Computed values

Compound  Space group  Theory  Remark  LiNbO<sub>3</sub>–LiTaO<sub>3</sub> mixing energy (C2/m endmembers as reference) [meV atom⁻¹]
Li2TaNbO6  C2  HSE06  doubtful: it includes the strain energy of another functional's geometry  0.605